- Mo(110)/PtAl(001) (bcc/B20) heterostructure, stacking from bottom to top, 20:6 coincidence cell, strain ≤ 1%, close-packed rows rotated by 6° from one crystal to the next: r²SCAN (remark: an idealized interface) interlayer spacing (between the lower Mo and the upper PtAl) 2.57 Å, shortest Mo-Al distance (between the lower Mo and the upper PtAl) 2.55 Å, shortest Mo-Pt distance (between the lower Mo and the upper PtAl) 2.58 Å
- the CsCl-type NiAl(110) / 15 atomic planes of Ta-terminated rock-salt TaN(111) / CsCl-type NiAl(110) junction, listed from the bottom up, matched at 8:11:8 surface cells, strained by up to 2.4%, each crystal's close-packed rows turned from the last one's by 8° then 8°: r²SCAN (remark: an idealized interface; a layer is distorted or partly rebuilt; a lower structure may exist) interlayer spacing (between the lower NiAl and the TaN) 2.28 Å, shortest Al-N distance (between the lower NiAl and the TaN) 3.56 Å, shortest Al-Ta distance (between the lower NiAl and the TaN) 2.64 Å, shortest Ni-N distance (between the lower NiAl and the TaN) 3.44 Å, shortest Ni-Ta distance (between the lower NiAl and the TaN) 2.48 Å
- hcp Ru(0001) / Y-terminated C15 Al2Y(111) junction, stack given from the bottom up, 4/1 in-plane cell matching, maximum strain 1.3%, parallel close-packed rows: r²SCAN (remark: an idealized interface) interlayer spacing (between the lower Ru and the upper Al2Y) 0.99 Å, shortest Ru-Al distance (between the lower Ru and the upper Al2Y) 2.58 Å, shortest Ru-Y distance (between the lower Ru and the upper Al2Y) 2.91 Å
- bcc molybdenum (110) junction with a 7-atomic-plane N-terminated rock-salt TaN(111) liner, bottom-up layer order, 6:5:6 surface meshes in the common cell, largest strain 0.9%, in-plane misorientation of close-packed rows 19° between layers 1 and 2 and 19° between layers 2 and 3: r²SCAN (remark: an idealized interface) interlayer spacing (between the TaN and the upper Mo) 1.69 Å, shortest N-Mo distance (between the TaN and the upper Mo) 2.03 Å, shortest Ta-Mo distance (between the TaN and the upper Mo) 2.80 Å
- fcc Rh(111)/rocksalt HfN(001)/fcc Rh(111) heterostructure with a HfN thickness of 4 atomic planes, films in order from the bottom, supercell of 5/3/5 surface cells, strained ≤ 1.9% to match, close-packed rows of each film at 14° then 14° to those of the film below, lower and upper leads as twin variants: r²SCAN (remark: an idealized interface) interlayer spacing (between the HfN and the upper Rh) 2.59 Å, shortest N-Rh distance (between the HfN and the upper Rh) 3.09 Å, shortest Hf-Rh distance (between the HfN and the upper Rh) 2.58 Å
- bcc W(110) / one sheet of h-BN / bcc W(110) junction, listed from the bottom up, matched at 7:9:7 surface cells, strained by up to 1.6%, each crystal's close-packed rows turned from the last one's by 6° then 6°, taking the sheet's zigzag rows: r2SCAN+rVV10 (remark: an idealized interface; a layer is distorted or partly rebuilt) interlayer spacing (between the lower W and the h-BN) 2.64 Å, shortest W-B distance (between the lower W and the h-BN) 2.48 Å, shortest W-N distance (between the lower W and the h-BN) 2.18 Å
- the fcc Ir(111) / 15 atomic planes of Ta-terminated rock-salt TaN(111) / fcc Ir(111) junction, listed from the bottom up, matched at 4:3:4 surface cells, strained by up to 0.7%, each crystal's close-packed rows turned from the last one's by 30° then 30°, the two leads aligned: r²SCAN (remark: an idealized interface; a lower structure may exist) interlayer spacing (between the TaN and the upper Ir) 2.22 Å, shortest N-Ir distance (between the TaN and the upper Ir) 3.57 Å, shortest Ta-Ir distance (between the TaN and the upper Ir) 2.47 Å
- bcc W(110)–bcc Ta(110)–bcc W(110) double-interface system with 7 Ta planes, bottom-up, ≤ 2.7% lattice strain, aligned close-packed directions: r²SCAN (remark: an idealized interface) interlayer spacing (between the Ta and the upper W) 2.28 Å, shortest Ta-W distance (between the Ta and the upper W) 2.79 Å
- the bcc W(110) / 11 atomic planes of N-terminated rock-salt TiN(111) / bcc W(110) junction, listed from the bottom up, matched at 10:9:10 surface cells, strained by up to 1.3%, close-packed rows parallel: r²SCAN (remark: an idealized interface) interlayer spacing (between the lower W and the TiN) 1.25 Å, shortest W-N distance (between the lower W and the TiN) 2.08 Å, shortest W-Ti distance (between the lower W and the TiN) 2.95 Å
- the fcc Ir(111) / 2 atomic planes of bcc Mo(110) / fcc Ir(111) junction, listed from the bottom up, matched at 15:14:15 surface cells, strained by up to 1.4%, each crystal's close-packed rows turned from the last one's by 11° then 11°, the two leads aligned: r²SCAN (remark: an idealized interface; a layer is distorted or partly rebuilt; a lower structure may exist) interlayer spacing (between the Mo and the upper Ir) 2.17 Å, shortest Mo-Ir distance (between the Mo and the upper Ir) 2.63 Å
- CsCl-type NiAl(110) / 4 atomic planes of bcc Ta(110) / CsCl-type NiAl(110) junction, listed from the bottom up, matched at 4:6:4 surface cells, each crystal's close-packed rows turned from the last one's by 16° then 16°: r²SCAN (remark: an idealized interface) interlayer spacing (between the Ta and the upper NiAl) 2.31 Å, shortest Ta-Al distance (between the Ta and the upper NiAl) 2.77 Å, shortest Ta-Ni distance (between the Ta and the upper NiAl) 2.67 Å
- bcc Mo(110)–bcc Ta(110)–bcc Mo(110) double-interface system with 2 Ta planes, bottom-up, ≤ 3.1% lattice strain, aligned close-packed directions: r²SCAN (remark: an idealized interface) interlayer spacing (between the Ta and the upper Mo) 2.27 Å, shortest Ta-Mo distance (between the Ta and the upper Mo) 2.78 Å
- fcc Ir(111) / 1 atomic plane of bcc W(110) / fcc Ir(111) junction, films in order from the bottom, supercell of 15/14/15 surface cells, strained ≤ 1.8% to match, close-packed rows of each film at 11° then 11° to those of the film below, lower and upper leads as twin variants: r²SCAN (remark: an idealized interface; a layer is distorted or partly rebuilt) interlayer spacing (between the lower Ir and the W) 2.18 Å, shortest Ir-W distance (between the lower Ir and the W) 2.67 Å
- fcc Cu(111) / 4 atomic planes of W2N (fcc metal with ordered N in half of its octahedral holes)(001) / fcc Cu(111) junction, films in order from the bottom, supercell of 10/3/10 surface cells, strained ≤ 1.4% to match, close-packed rows of each film at 14° then 14° to those of the film below, lower and upper leads as twin variants: r²SCAN (remark: an idealized interface) interlayer spacing (between the W2N and the upper Cu) 2.32 Å, shortest N-Cu distance (between the W2N and the upper Cu) 2.55 Å, shortest W-Cu distance (between the W2N and the upper Cu) 2.61 Å
- all-(111) fcc Cu/rock-salt TaN/fcc Cu junction with 7 atomic planes of N-terminated TaN, stack listed bottom to top, 13:9:13 surface unit cells, maximum strain 1.5%, twist between close-packed rows of successive crystals 14° then 14°, leads aligned: r²SCAN (remark: an idealized interface; a layer is distorted or partly rebuilt) interlayer spacing (between the lower Cu and the TaN) 1.86 Å, shortest Cu-N distance (between the lower Cu and the TaN) 1.97 Å, shortest Cu-Ta distance (between the lower Cu and the TaN) 2.96 Å
- Ru(0001)/TaC(001)/Ru(0001) heterostructure (hcp/B1/hcp, 4 atomic planes of TaC), bottom-up layer order, 5:3:5 surface meshes in the common cell, largest strain 2.5%, in-plane misorientation of close-packed rows 14° between layers 1 and 2 and 14° between layers 2 and 3: r²SCAN (remark: an idealized interface; a lower structure may exist) interlayer spacing (between the TaC and the upper Ru) 2.22 Å, shortest C-Ru distance (between the TaC and the upper Ru) 2.12 Å, shortest Ta-Ru distance (between the TaC and the upper Ru) 2.54 Å
- hcp Ru(0001) / fluorite PtAl2(110) junction, stack given from the bottom up, 15/4 in-plane cell matching, maximum strain 1.5%, parallel close-packed rows: r²SCAN (remark: an idealized interface; a lower structure may exist) interlayer spacing (between the lower Ru and the upper PtAl2) 2.21 Å, shortest Ru-Al distance (between the lower Ru and the upper PtAl2) 2.50 Å, shortest Ru-Pt distance (between the lower Ru and the upper PtAl2) 2.74 Å
- Pd3Si-terminated Fe2P-type Pd2Si(0001) / 7 atomic planes of N-terminated rock-salt TiN(111) / Pd3Si-terminated Fe2P-type Pd2Si(0001) junction, films in order from the bottom, supercell of 3/13/3 surface cells, strained ≤ 2.6% to match, close-packed rows of each film at 7° then 7° to those of the film below, lower and upper leads as twin variants: r²SCAN (remark: an idealized interface) interlayer spacing (between the TiN and the upper Pd2Si) 1.81 Å, shortest N-Si distance (between the TiN and the upper Pd2Si) 1.75 Å, shortest N-Pd distance (between the TiN and the upper Pd2Si) 2.07 Å, shortest Ti-Si distance (between the TiN and the upper Pd2Si) 2.72 Å, shortest Ti-Pd distance (between the TiN and the upper Pd2Si) 2.83 Å
- fcc Rh(111)/hcp Ru(0001)/fcc Rh(111) heterostructure with an Ru thickness of 4 atomic planes, listed from the bottom up, strained by up to 0.4%, close-packed rows parallel, the two leads twinned: r²SCAN (remark: an idealized interface) interlayer spacing (between the lower Rh and the Ru) 2.16 Å, shortest Rh-Ru distance (between the lower Rh and the Ru) 2.66 Å
- all-(111) fcc Cu/rock-salt TiN/fcc Cu junction with 7 atomic planes of Ti-terminated TiN, stack listed bottom to top, 13:9:13 surface unit cells, maximum strain 1%, twist between close-packed rows of successive crystals 14° then 14°, leads aligned: r²SCAN (remark: an idealized interface) interlayer spacing (between the lower Cu and the TiN) 2.23 Å, shortest Cu-N distance (between the lower Cu and the TiN) 3.34 Å, shortest Cu-Ti distance (between the lower Cu and the TiN) 2.44 Å
- the fcc Rh(111) / 4 atomic planes of CsCl-type RuAl(110) / fcc Rh(111) junction, listed from the bottom up, matched at 10:5:10 surface cells, strained by up to 3.2%, close-packed rows parallel, the two leads aligned: r²SCAN (remark: an idealized interface) interlayer spacing (between the RuAl and the upper Rh) 2.19 Å, shortest Al-Rh distance (between the RuAl and the upper Rh) 2.54 Å, shortest Ru-Rh distance (between the RuAl and the upper Rh) 2.55 Å
- W(110)/Al(111) bcc/fcc interface, stacking from bottom to top, 14:15 coincidence cell, strain ≤ 1.6%, close-packed rows rotated by 11° from one crystal to the next: r²SCAN (remark: an idealized interface) interlayer spacing (between the lower W and the upper Al) 2.13 Å, shortest W-Al distance (between the lower W and the upper Al) 2.61 Å
- the bcc Mo(110) / 1 atomic plane of hcp Ti(0001) / bcc Mo(110) junction, listed from the bottom up, matched at 15:14:15 surface cells, strained by up to 0.9%, close-packed rows parallel: r²SCAN (remark: an idealized interface; a layer is distorted or partly rebuilt) interlayer spacing (between the Ti and the upper Mo) 2.24 Å, shortest Ti-Mo distance (between the Ti and the upper Mo) 2.66 Å
- the hcp Ru(0001) / C11b Re2Al(103) junction, listed from the bottom up, matched at 18:6 surface cells, strained by up to 2.8%, close-packed rows parallel: r²SCAN (remark: an idealized interface; a lower structure may exist) interlayer spacing (between the lower Ru and the upper Re2Al) 2.21 Å, shortest Ru-Al distance (between the lower Ru and the upper Re2Al) 2.55 Å, shortest Ru-Re distance (between the lower Ru and the upper Re2Al) 2.54 Å